First-principles data

We ran r2SCAN+rVV10 on tetragonal Mg₂Ag₆Ga (P4₂/mnm) and found that its mass per unit volume is 8.36 g/cm³, its signed distance to the hull of all other phases (positive above) is 0 meV atom⁻¹, its cohesive energy per atom is 2.96 eV per atom and its DOS at EF is 0.23 per eV per atom.
We ran r²SCAN on hexagonal PuNiGa (P6̄2m) and found that its mass per unit volume is 11.75 g/cm³, its signed distance to the hull of all other phases (positive above) is -38 meV atom⁻¹, its cohesive energy per atom is 4.08 eV per atom and its DOS at EF is 0.83 per eV per atom.
When triclinic Y₁₆Si₁₂S (P1) (spin-paired calculation) is calculated with r²SCAN, the mass per unit volume is 4.28 g/cm³, the cohesive energy per atom is 5.14 eV per atom and the DOS at EF is 0.519 per eV per atom.
We ran HSE on triclinic LaSc₇Cr₈Te₈O₄₈ (P1̄) and found that its mass per unit volume is 5.38 g/cm³ and its signed distance to the hull of all other phases (positive above) is 33 meV atom⁻¹.